GeO2 (space group I4/m, #87); HSE06 hybrid DFT; energy of formation -1.65 eV per atom [measured: GeO2 (phase not stated): formation enthalpy -128.6 kcal/mol (298 K)]
Eu2MgPBr3 (space group P-3m1, #164); r2SCAN+rVV10 (remark: the magnetic order is undecided); largest atomic moment 6.88 μB; magnetisation 0.00 T; lead of parallel spins over the best other order 0.0 meV per magnetic atom